Computed values

TiTa6Nb2(11-20) [P-3m1], slab thickness = 4.6 Å by HSEsol => calculated band gap Eg 0.00 eV
ordered Rb0.5Na0.5PbAs(11-20) [P3m1], slab thickness = 10.7 Å by HSE06 hybrid DFT => ionization potential (IP) 3.64 eV